Calculated properties

According to r²SCAN+rVV10, a nonpolar o-phase (Pbcn) Hf0.5Zr0.5O2 (001) film with 6 layers of metal ions and vacuum on both sides (Miller indices referred to a 5.0 × 5.7 × 5.2 Å cell, alternating Hf and Zr planes, clean surface) (remark: not checked against measurements) has a surface stress fxx (x along the 4.95 Å cell edge, tensile > 0) of 1.17 N/m, a surface stress perpendicular to the 4.95 Å cell edge (tensile positive) of -1.58 N/m and a magnitude of the surface shear stress along the 4.95 Å cell edge of 0.01 N/m.